LaRh (001) (Cmcm)/Li2S (111) (Fm-3m), fit 2; r2SCAN+rVV10 (remark: this method failed a lab check: work of separation); W_sep: 0.875 J/m^2
RbLuS2 (0001) (R-3m)/SrTiO3 (100) (Pm-3m); r2SCAN+rVV10; W_sep: 0.501 J/m^2; smallest cross-interface atomic separation: 2.90 Å; interface dipole: -2.74 eV
Tm2O2S (0001) (P-3m1)/Si (111) (Fd-3m), fit 3; r2SCAN+rVV10; smallest cross-interface atomic separation: 1.72 Å
Ga2Se3 (010) (Cc)/BaF2 (110) (Fm-3m); r2SCAN+rVV10; W_sep: 0.498 J/m^2; smallest cross-interface atomic separation: 1.82 Å; interface dipole: 1.40 eV
BaSnO3/LaY0.75Sc0.25O3 heterojunction, pseudomorphic on BaSnO3(001); a dielectric-dependent hybrid + SOC; Ev(BaSnO3) - Ev(LaSc0.25Y0.75O3): -0.444 eV; calculated energy gap of BaSnO3: 3.03 eV; calculated energy gap of LaY0.75Sc0.25O3: 6.69 eV
La3Mg on amorphous HfO2; r2SCAN (remark: a learned potential made the glass); vacuum work function of the electrode cleaved from the insulator: 2.73 eV
Ti4GeN3 (P63/mmc), (10-12) surface; r2SCAN; vacuum work function: 3.31 eV
Re (0001) (P6_3/mmc)/Ga2O3 (01-12) (R-3c), fit 2; r2SCAN+rVV10; smallest cross-interface atomic separation: 2.03 Å; interface dipole: 0.706 eV
tetragonal Co4Ga3V (I4/mmm); r2SCAN (remark: the magnetic order is undecided); magnetic moment: 0.00 μB/atom
Cd0.4375Zn0.5625Se/Ga0.3125In0.6875P heterojunction, pseudomorphic on Ge0.875Sn0.125(110); HSE06 + SOC (remark: this method failed a lab check: barrier for electrons); Ec(In0.6875Ga0.3125P) - Ec(Zn0.5625Cd0.4375Se): 0.142 eV
NiSi (001) (Pnma)/Bi2GeO5 (110) (Cmc2_1); r2SCAN+rVV10; smallest cross-interface atomic separation: 1.66 Å; interface dipole: 1.45 eV
MgBr2 on WTe2; HSE06 with r2SCAN's spin-orbit shift; calculated energy gap of WTe2: 1.14 eV; calculated energy gap of MgBr2: 5.90 eV
Zn0.625Cd0.375S0.5625Se0.4375/AlP0.3125As0.6875 heterojunction, pseudomorphic on Ge(110); HSE06 + SOC; Ev(Zn0.625Cd0.375S0.5625Se0.4375) - Ev(AlAs0.6875P0.3125): -0.662 eV; calculated energy gap of Zn0.625Cd0.375S0.5625Se0.4375: 2.27 eV; calculated energy gap of AlP0.3125As0.6875: 1.98 eV
Dy on GaSb(001); r2SCAN with HSE06 band edges (remark: this method failed a lab check: a barrier's change between two contacts on one III–V crystal; this method failed a lab check: a barrier's change between two nitrides or other such compounds on Si or Ge; 4f levels left out); barrier height ΦBn: -0.0481 eV; barrier height ΦBp: 0.586 eV
PtSi on Ga2AsP(110); r2SCAN; interfacial energy σ: 0.805 J/m^2
CdS (11-20) (P6_3mc)/BaF2 (111) (Fm-3m); r2SCAN+rVV10 with HSE06 band edges; Ev(CdS) - Ev(BaF2): 3.06 eV; Ec(CdS) - Ec(BaF2): -3.58 eV
ZrSe3 (001) (P2_1/m)/KLaO2 (10-14) (R-3m); r2SCAN+rVV10; W_sep: 0.339 J/m^2; smallest cross-interface atomic separation: 3.34 Å; interface dipole: 0.785 eV
P63mc AlN(0001)A on P63/mmc MoS2(0001); r2SCAN+rVV10 with HSE06 band edges; Ev(AlN) - Ev(MoS2): -0.550 eV; Ec(AlN) - Ec(MoS2): 3.65 eV
Ti3Al (10-10) (P6_3/mmc)/TaB2 (10-11) (P6/mmm); r2SCAN+rVV10; W_sep: 4.07 J/m^2; smallest cross-interface atomic separation: 2.21 Å; contact potential difference Φ(Ti3Al) − Φ(TaB2): -0.921 eV
P63/mmc Pr(0001) on Fd-3m MgAl2O4(111); r2SCAN+rVV10 (remark: this method failed a lab check: work of separation); W_sep: 2.77 J/m^2
Cu (111)/Ga2O3 (01−12) (corundum structure) interface; r2SCAN+rVV10; interfacial separation: 1.93 Å
ThS2 (011) (Pnma)/HfO2 (110) (Fm-3m); r2SCAN+rVV10 with HSE06 band edges; Ev(ThS2) - Ev(HfO2): 2.67 eV; Ec(ThS2) - Ec(HfO2): -1.12 eV
Mo3Sc deposited on a-HfSiO4; r2SCAN with HSE06 band edges (remark: a learned potential made the glass; doubtful); barrier height ΦBp: 4.98 eV
TiN (100) (Fm-3m)/Rb2P3 (011) (Fmmm), fit 2; r2SCAN+rVV10 (remark: this method failed a lab check: work of separation); W_sep: 0.508 J/m^2